First-principles data

ZrTi3O8 [Cm], +2.4% biaxial strain in the (100) plane | rigid-ion Morse (force field) | E_strained − E_unstrained: 11.25 meV/atom | average in-plane stress (σ_xx + σ_yy)/2 (tensile > 0): 5.705 GPa
zinc-blende ZnSe [F4̄3m], -1.5% (001) biaxial strain | DFT-PBE | E_strained − E_unstrained: 2.696 meV/atom | average in-plane stress (σ_xx + σ_yy)/2 (tensile > 0): -1.151 GPa
Ta₂Nb₄CN₂ [C2], under uniaxial strain of -0.5% in the [001] direction | PET-OMat-S (machine-learned potential) | E_strained − E_unstrained: 0.281 meV/atom | stress along the uniaxial loading direction (positive for tension): -1.300 GPa
matlockite PbFCl, -0.75% (001) biaxial strain | DFT-PBEsol | E_strained − E_unstrained: 0.657 meV/atom | average in-plane stress (σ_xx + σ_yy)/2 (tensile > 0): -0.603 GPa
Pt3NiSi4 [Cmc21], -2% biaxial strain in the (001) plane | SevenNet-0 (machine-learned potential) | E_strained − E_unstrained: 5.433 meV/atom | average in-plane stress (σ_xx + σ_yy)/2 (tensile > 0): -3.113 GPa
NbWO₄ [P6̄m2], +1.5% (0001) biaxial strain, out-of-plane dimension fixed | PBE+D3(BJ) (remark: doubtful) | E_strained − E_unstrained: 9.960 meV/atom
CdGeS₂ [I4/mcm], +3.6% (001) biaxial strain | DFT (LDA) (remark: doubtful: it includes the strain energy of another functional's geometry) | E_strained − E_unstrained: 16.62 meV/atom
ZrPtS₄ [P2/m], -0.8% (100) biaxial strain | r2SCAN+D3(BJ)-ATM | E_strained − E_unstrained: 1.256 meV/atom | average in-plane stress (σ_xx + σ_yy)/2 (tensile > 0): -1.213 GPa